orthorhombic Rb2ZrSb2 (space group Ibam, no. 72) was studied in PET-OMat-S (machine-learned potential), where its formation energy from the elements equals -0.49 eV atom⁻¹.
An isolated sheet of monoclinic ordered Sb2S0.5Te2.5 (space group C2/m, no. 12) (1L) was studied in rVV10, where its formation energy from the elements equals -0.07 eV atom⁻¹.
orthorhombic Ta3V2Re6Si (space group Cmmm, no. 65) was studied in PET-MAD-S 1.6 (machine-learned potential), where its formation energy from the elements equals -0.37 eV atom⁻¹.
Within r2SCAN+D4, monoclinic Ga6PSb3As2 (space group C2, no. 5) (remark: doubtful: it includes the strain energy of another functional's geometry) is found to have a formation energy from the elements of -0.29 eV atom⁻¹.